Calculated properties

KCaBrI2 [P21/m], (010) surface, 9.1 Å film | r2SCAN+SOC (remark: doubtful: it includes the strain energy of another functional's geometry) | specific surface energy 0.21 J/m2
cesium potassium telluride CsKTe3 [Cmc2_1] | PET-OMAD-S (machine-learned potential) | ΘD (elastic) 128.5 K
Cd3ZnSeTe3 [Pm], neutral Zn monovacancy, 32-atom cell, from the pure elements | MACE-MPA-0 (machine-learned potential) | E_f 1.47 eV
Bi3SbGa2Te9 [Cm] | rVV10 | average volume per atom 34.5 Å³/atom
ordered Cd0.8Hg0.2O [C2/m], (100) surface, 4.8 Å film | DFT-PBEsol | electron affinity 4.51 eV
cesium platinum hydride Cs2PtH4 [P4_2/mnm], Pt-site Fe, 1 in 4 | PET-OMat-S+D3(BJ) (machine-learned potential) | substitution energy 2.72 eV
barium palladium germanide BaPd2Ge [R-3m] | PET-OMAD-S (machine-learned potential) | B0 64 GPa
AuAsTe4 [C2/m], (010) surface, 4.2 Å film | r2SCAN+SOC | electron work function 4.26 eV
ordered InAs0.5Sb0.5 [P1], Sb-site Se (site 1 of 2), 1 in 8 | DFT-PBEsol (remark: doubtful) | substitution energy -0.46 eV
PbGe2Br6 [R-3m], neutral Pb-on-Ge antisite, 36-atom cell, from the pure elements | r2SCAN+rVV10 (remark: doubtful: the cells may differ in a second way, such as a distortion that only some of them made, so their differences needn't come from the stated change) | E_f -1.39 eV
magnesium cobalt tungsten oxide Mg2CoWO6 [R3] | r2SCAN+rVV10 | maximum spin magnetic moment on a single atom 2.576 μB
Mg-Pt-Ag compound Mg6Pt5Ag, film with its surfaces parallel to the (001) planes, about 14 Å thick ({101} on the underlying tetragonal axes), with Cd for the outermost Mg | HISS | computed VBM–CBM gap 0.00 eV
V2WCr3 [Cmmm], (100) surface, 4.1 Å film | DFT-PBEsol | electronic DOS in a window of about ±0.2 eV centered on the Fermi energy 1.503 states/eV per atom
Rb2CuAuCl2Br4 [I4/mmm], (100) surface, 7.4 Å film | DFT-PBEsol | electron affinity 5.05 eV
Ag2HgGeS3Te [Cm] | PET-OMAD-S (machine-learned potential) | B0 47 GPa
AuAg2SiSe4 [I-42m] | hybrid DFT (HSE06) (remark: doubtful: it includes the strain energy of another functional's geometry) | formation enthalpy -0.21 eV atom⁻¹